Computed values

Q: What does DFT-r2SCAN give for chalcopyrite BeSnP₂ (temp. 600 K)?
A: The lattice thermal conductivity κ_L of an individual 100 nm crystallite along the a axis is 6.3 W/(m·K), the b-axis lattice thermal conductivity of a single 100 nm grain is 6.3 W/(m·K) and the c-axis κ_ph within one 100 nm crystallite is 5.9 W/(m·K).